{"compound": "Mg3Au2Ag2", "space_group": "R-3m, no. 166", "method": "HSE06", "remark": "doubtful: it includes the strain energy of another functional's geometry", "heat of formation [eV per atom]": -0.39}
{"compound": "CaMnF6", "space_group": "P312, no. 149", "system": "V_F[0], 24-atom cell", "method": "PBE0-1/3", "calculated largest gap near EF [eV]": 5.703, "calculated energy separation between the highest filled and lowest empty states [eV]": 5.703, "net spin magnetization integrated over the cell [μB]": 10, "largest on-site spin moment [μB]": 3.421}